DFT results

1. pristine MgO(100), one impact of a neutral 50 eV Ar atom, θ = 0°, impact point 0.1 Å from the topmost atom, O, trajectory 0.09 Å from top-level O and 0.10 Å from Mg lying 2.1 Å beneath the top, T = 0 K: r2SCAN molecular dynamics (remark: one trajectory, not a mean) kinetic energy of the remaining atoms at the end of the simulation (380 fs) 11.45 eV, net potential energy gained by the end of the 380 fs simulation 12.36 eV, heat carried away to the surrounding material via damping during the entire 380 fs simulation 21.77 eV
2. Cl-exchanged α-quartz SiO<sub>2</sub>(0001) (9.7 geminal silanols per nm², 6.3 OH→Cl exchanges per nm²), one impact of a neutral 25 eV Ar atom, along the surface normal, aiming point 0.1 Å from the uppermost Si atom, trajectory missing Cl 2.7 Å above the top by 1.97 Å and H 1.7 Å above the top by 1.32 Å, 0 K slab: r2SCAN molecular dynamics (remark: the total energy wasn't well conserved; one trajectory, not a mean) kinetic energy of the remaining atoms at the end of the simulation (444 fs) 5.15 eV, net potential energy gained by the end of the 444 fs simulation 5.09 eV, heat carried away to the surrounding material via damping during the entire 444 fs simulation 12.71 eV